r2SCAN+rVV10 predicts that Fm-3m KI(100) on I4/mmm Sr4As2O(001) has a work of separation of 0.599 J/m², a shortest distance across of 3.31 Å and an interface dipole of 0.0917 eV.
r2SCAN+rVV10 with HSE06 band edges predicts that Sr3V2O8(0001) (R-3m)/InSe(0001) (P63/mmc) has a valence offset (film less substrate) of 0.248 eV and a conduction offset (film less substrate) of 4.36 eV.
r2SCAN+rVV10 predicts that Fm-3m Ar(100) on R-3m B6O(10-11), fit 3 has a work of separation of 0.150 J/m², a shortest distance across of 3.12 Å and an interface dipole of -0.336 eV.
r2SCAN gives Hf on a SiGe(001) substrate an interface energy of -1.05 J/m².